| crystal | symmetry | case | method | remark | result |
|---|---|---|---|---|---|
| (2×2)-O/Ru(0001) (0.25 ML, hcp hollow) | - | S atom (bonded to H and C, and to Ru of the surface; donating an H bond to O) of intact adsorbed HexSH, coverage 0.99 per nm² | r²SCAN ΔSCF on r²SCAN+rVV10 geometries | its lab check passed, but had no case like this | S 2p3/2 binding energy (referenced to the Fermi level, calibrated to one measured line) 163.34 eV |
| clean amorphous InGaZnO<sub>4</sub> surface | - | C atom (bonded to 3 H and N; C-N 1.48 Å) of intact adsorbed (3-dimethylaminopropyl)dimethylindium, coverage 0.86 per nm² | r²SCAN ΔSCF on r²SCAN+rVV10 geometries | its lab check passed, but had no case like this; one small patch, and a learned potential made the glass; partly dissociated, with a bond stretched by over 18%; at best metastable, as a reacted form is lower | carbon 1s ionisation energy referred to the adsorbate-free surface's vacuum level after calibration against a single measured line 292.43 eV |
| the reaction cyclo[C(CCH2)CHCHCHCH]* → cyclo[C(C)CHCHCHCH]* + CH2* on Ni-terminated δ-Ni2Si(100) (axes b < a < c) | - | - | rev-vdW-DF2 | this method missed its lab check | energy barrier for the surface reaction from the adsorbed initial state 1.28 eV; transition-state energy referenced to the vapor-phase reactant -1.71 eV |
| aqueous conversion of [Ce(HO2)2(OH)(H2O)4] (roughly square antiprismatic, doublet, ligand bound by 2 O and 1 OH, protonated at O and coordinated O) to [Ce(HO2)2(OH)(H2O)2] (pentagonal bipyramidal, doublet, ligand bound by 2 O and 2 OH, protonated at coordinated O ×2) | - | balanced by liquid water; ligand, in any protonation state: peroxide | LC-ωPBE-D3(BJ)/SMD//B3LYP-D4 with no outer waters | not checked against measurements | standard Gibbs energy change at 25 °C -32.5 kJ mol⁻¹ |
| orthorhombic Ni<sub>2</sub>BaP<sub>4</sub> | - | r2SCAN structure, axes a < b < c | r²SCAN + Boltzmann transport with a constant mean free path | not checked against measurements | transverse orbital magnetoresistance Δρ/ρ at Bλ = 100 T nm (averaged over three axes) 1.3 %; transverse orbital magnetoresistance Δρ/ρ at Bλ = 1000 T nm (averaged over three axes) 47 %; orbital Δρ<sub>∥</sub>/ρ<sub>0</sub> averaged over three axes at Bℓ = 100 T·nm 0.28 %; orbital Δρ<sub>∥</sub>/ρ<sub>0</sub> averaged over three axes at Bℓ = 1000 T·nm 7.3 % |
| abstraction reaction WBr₅ + CH₃ → WBr₄ + CH₃Br in the gas phase | - | - | r²SCAN-D4//ωB97X-D3(BJ) | the same calculation in ωB97M-V missed its lab check on activation energies; strong spin-orbit coupling is left out | activation enthalpy ΔH‡ at 298 K for the triplet pathway from isolated reactants -12.5 kJ mol⁻¹ |
| polar orthorhombic (Pca21) Hf0.75Zr0.25O2 with uncompensated vacancies on 1.56% of the O sites | - | stress-free, one quasi-random Hf24Zr8O63 cell, uniform polarization reversal through the tetragonal structure | r²SCAN | not checked against measurements | barrier height for polarization switching 70.7 meV per formula unit; reaction energy of polarization switching, E<sub>final</sub> − E<sub>initial</sub>, without dopant rearrangement 1.2 meV per formula unit; spontaneous polarization P<sub>s</sub> (half the switched charge along c) 52.6 μC cm⁻² |
| SiH2(NHtBu)2 adsorbed on Mo(110), with half a layer of O in threefold hollows (2×1) | - | coverage 0.55 per nm², intact | rev-vdW-DF2 | not checked against measurements; at best metastable, as a reacted form is lower in r2SCAN+rVV10 | electronic adsorption energy ΔE<sub>ads</sub>, exothermic negative -1.38 eV |
| 5-atom Sn nucleus on a Ti(0001) substrate | - | lowest form found, unreacted with the surface | RPBE | the same calculation in r2SCAN+rVV10 missed its lab check; the slab's magnetism may be an artefact | cluster binding energy per atom vs. separated adatoms on the surface (positive = bound) 0.01 eV; dissociation energy for loss of one atom as an isolated adatom -0.02 eV; E<sub>b</sub> = (E<sub>slab</sub> + n E<sub>atom</sub> − E<sub>cluster</sub>/slab)/n 3.79 eV; splitting energy into 3-atom + 2-atom adsorbed clusters -0.12 eV |
| CH<sub>2</sub>CH<sub>2</sub>CH<sub>2</sub>CH<sub>2</sub>CH<sub>2</sub>CH<sub>2</sub>CHCH ring adsorbed on Ir(211) | - | - | optB88-vdW//rev-vdW-DF2 | the same calculation in rev-vdW-DF2 missed its lab check on binding energies | harmonic Gibbs free energy of adsorption at 10 Pa and 200 °C -0.98 eV; harmonic Gibbs free energy of adsorption at 10 Pa and 300 °C -0.69 eV; harmonic Gibbs free energy of adsorption at 10 Pa and 400 °C -0.41 eV |
| hydroxylated m-ZrO<sub>2</sub>(-111), bridging OH coverage 4.5 nm⁻² | - | reaction [C5H7O2]* + MoCl5 → Cl* + [C5H7O2]MoCl4* at a full inhibitor layer of acetylacetone (enol) (bound by Hacac + OH* → C5H7O2* + H2O; 3.0 per nm²), less one molecule per cell,, 1.33 nm² cell | optB88-vdW//r²SCAN+rVV10 | not checked against measurements; other bonds change too; the reference layer relaxed to a lower form | final-state energy with products adsorbed, relative to reactants at infinite separation -0.20 eV |
| (010)-oriented NiSi (Pnma axes, b shortest) with 28.3 hydrogen atoms per square nanometer adsorbed on its previously bare surface | - | removal of one surface atom as SiH4(g), 1.13 nm² cell | RPBE//r²SCAN+rVV10 | not checked against measurements; a rebuilt layer, which a real surface needn't reach; an upper bound; the starting surface has a lower form | energy required for removal at the least strongly held site found, any ligands being taken from the surface 0.26 eV |
| HfZrO4 | Pc | vacancy of Zr, net spin 0 μB at charge -2 and 1 μB at charge -3, in a metastable form at charge -2 | HISS | a lower electronic state was found; one charge is never the lowest (negative U); one vibration describes it poorly; from an extrapolated curve; such barriers missed their lab check, and real ones can be far lower | ΔE<sub>b</sub> for electron capture, q = -2 (classical, from potential energy curves along the configuration coordinate) 0.06 eV; Marcus activation energy for electron capture by the defect in charge state -2 0.00 eV |
| two-atom system of uncharged P and Ta in free space | - | lowest electronic state found, relative to the separate atoms | scalar-relativistic LDA | not checked against measurements | interaction potential at an internuclear distance of 0.25 Å 10172.6 eV; interaction potential at an internuclear distance of 0.3 Å 6459.4 eV; interaction potential at an internuclear distance of 0.35 Å 4314.9 eV; interaction potential at an internuclear distance of 0.4 Å 2994.4 eV; interaction potential at an internuclear distance of 0.45 Å 2125.9 eV; interaction potential at an internuclear distance of 0.5 Å 1527.4 eV |
| a 3-layer stack of WS2 in AbA BcB AbA stacking | - | sites lettered from the bottom, anions in capitals | r²SCAN+rVV10 | - | vdW gap d<sub>vdW</sub> between layers 1 and 2 from the bottom (atomic plane to atomic plane) 3.130 Å; vdW gap d<sub>vdW</sub> between layers 2 and 3 from the bottom (atomic plane to atomic plane) 3.130 Å |
| adsorption system of GeCl<sub>4</sub> on hydroxylated HfO<sub>2</sub>(-111) (monoclinic phase), 2.3 terminal and 2.3 bridging OH nm^-2 | - | coverage 0.76 per nm², intact | rev-vdW-DF2//r²SCAN+rVV10 | not checked against measurements; at best metastable, as a reacted form is lower in r2SCAN+rVV10 | electronic adsorption energy ΔE<sub>ads</sub>, exothermic negative -1.11 eV |
| H-covered GaN(0001) surface with (2×2) periodicity and N adatoms | - | neutral Ge atom on Ga's site, 1.05 nm² cell | RPBE//r²SCAN+rVV10 | r2SCAN+rVV10 missed its lab check; the polar slab has an unscreened field | segregation energy from the fifth atomic layer to the top atomic layer (a covered site) (negative if favourable) -0.43 eV; segregation energy from the fifth atomic layer to the top atomic layer (a site that bears an adatom) (negative if favourable) -0.22 eV; E<sub>seg</sub> (atomic layer 5 → 3, negative if favorable) -0.20 eV |
| zinc blende AlN with B on 8.33% of the cation sites | - | stress-free, one quasi-random Al44B4N48 cell | r²SCAN+rVV10 | - | volume/cation 19.96 Å^3 |
| gas-phase ligand exchange MoH2Cp2 + Al(CH3)2Cl → MoHCp2Cl + AlH(CH3)2 | - | - | transition-state theory with Eckart tunneling on r²SCAN-D4//ωB97X-D3(BJ) | not checked against measurements | log10 k at 100 °C (high-pressure limit, k in cm³ molecule⁻¹ s⁻¹) -28.3; log10 k at 200 °C (high-pressure limit, k in cm³ molecule⁻¹ s⁻¹) -25.6; log10 k at 300 °C (high-pressure limit, k in cm³ molecule⁻¹ s⁻¹) -23.9; log10 k at 400 °C (high-pressure limit, k in cm³ molecule⁻¹ s⁻¹) -22.6 |
| wurtzite GaN | P63mc | Mo on Ga's site, charge +1, 2 unpaired electrons, no free-carrier scattering, averaged over directions | HSE06 (partly with r²SCAN force constants) + T-matrix and Boltzmann transport | the same calculation in r2SCAN missed its lab check on dopants that give free carriers; the defect's scattering is probably a little low; leaves out scattering by the defect's spin or reorientation; from a small supercell, whose images affect the defect strongly | defect concentration for a 10% reduction in lattice thermal conductivity at 300 K 1.1e+19 cm⁻³; defect concentration for a 50% reduction in lattice thermal conductivity at 300 K 1.8e+20 cm⁻³ |
| O at the Σ11 (332)[1-10] symmetric tilt grain boundary of fcc Cu | - | one solute atom per 1.20 nm² | r²SCAN | not checked against measurements | free surface segregation energy E<sub>seg</sub> (bulk Cu interstitial reference, most stable site on either fracture surface, exothermic negative) -2.16 eV |
| amorphous mixed oxide of indium, gallium and zinc in the atomic proportions 2:1:2 | - | In atom (bonded to 6 O; 3.64 Å from the defect) at interstitial H (charge -1; as H on metal; nearest metals In at 1.8 Å, Zn at 1.8 Å, In at 3.0 Å, Zn at 3.1 Å and Zn at 3.2 Å) | HSE06 on r²SCAN geometries | such values missed their lab check, which had only other elements; a learned potential made the glass; usually not the lowest form at this charge | ¹¹⁵In C_Q 195 MHz |
| wet-etch step in which aqueous OH⁻ breaks the Si-Ge bond of the SiGe cluster model SiH(GeH<sub>3</sub>)(OH)-GeH<sub>3</sub> | - | 3 further explicit waters, etchant at 1 mol/L, associative path | PBE0-D3(BJ)/SMD//B3LYP-D4 | this method missed its lab check; the change with temperature is unreliable; ωB97M-V's barriers for Ge and SiGe are far above those from measured etch rates | log10(k<sub>Eyring</sub>/s⁻¹) per bond at 80 °C with 1 mol/L etchant 3.9 |
| Fe3C-type Pt<sub>3</sub>Si | - | r2SCAN structure, axes c < a < b | r²SCAN with spin–orbit coupling + Boltzmann transport with a constant relaxation time | the same calculation in r2SCAN missed its lab check on Hall coefficients for a constant mean free path; a component's sign depends on the scattering that is assumed | 295 K ordinary Hall coeff. (low field, B along a, − for electrons, + for holes) 13.9 ×10⁻¹⁰ m³/C; ordinary low-field Hall coefficient R<sub>H</sub> for B ∥ b at 295 K (negative for electrons) 6.61 ×10⁻¹⁰ m³/C; ordinary Hall coefficient R<sub>0</sub> in the low-field limit (T = 295 K, H ∥ c, negative for electrons) 11.0 ×10⁻¹⁰ m³/C; orientationally averaged weak-field ordinary Hall coefficient at 295 K 10.5 ×10⁻¹⁰ m³/C |